{"formula": "gold aluminum rhodium sulfide Au3Al2RhS6", "sg": "C2/m", "xc": "r²SCAN", "mean distance from Rh to its 6 nearest neighbours [Å]": 2.368, "mean distance from Al to its 6 nearest neighbours [Å]": 2.400}